First-principles data

Sr2Bi2O7 [Imma] was studied in DFT-LDA (remark: doubtful: the gap is so narrow that the bands may be inverted), where its hole mass (harmonic mean over directions) equals 1.774 m_e.
Within hybrid DFT (HSE06), GaAl3BP5 [R3m] is found to have a mean electron mass of 0.23 electron masses.
Within AM05, Mo2Pt3Ag3 [Amm2] is found to have a density of states within about 0.2 eV of the Fermi level of 1.103 states/eV per atom.
In6AlAs6Sb [R3m] was studied in DFT (PBEsol), where its volume equals 28.3 Å³ per atom.
LaHgHfBi3 [P2_1/m] was studied in DFT (r2SCAN) (remark: without LO-TO splitting), where its top optical phonon equals 135 cm⁻¹.
TiVC [P4/nmm] (with the lattice vectors of TiVN) was studied in hybrid DFT (HSE06), where its density of states within about 0.2 eV of the Fermi level equals 0.465 states/eV per atom.
CoSnCl6 [R-3] was studied in DFT (r2SCAN), where its volume equals 22.9 Å³ per atom.
WNi2 [Immm] was studied in DFT (r2SCAN), where its density of states within about 0.2 eV of the Fermi level equals 0.567 states/eV per atom, its mean Fermi velocity equals 4.351 10⁵ m/s, its Drude plasma energy (mean over directions) equals 5.293 eV and its resistivity times mean free path, ρλ (mean over directions) equals 9.193 10⁻¹⁶ Ω m².
Hf2MoSiC4 [P3m1] (uniaxially strained by +1.5% along [1-100]) was studied in AM05, where its density of states within about 0.2 eV of the Fermi level equals 0.288 states/eV per atom and its uniaxial stress, positive in tension equals 2.756 GPa.
Within LDA (VWN), TiTe [Pnma] is found to have a density of states within about 0.2 eV of the Fermi level of 0.751 states/eV per atom.
AlB3N3Sb [R3m] was studied in hybrid DFT (HSE06), where its energy of formation equals -0.18 eV per atom.
Within DFT (r2SCAN), RbLi2As [R-3m] is found to have a hole mass (harmonic mean over directions) of 0.405 m_e.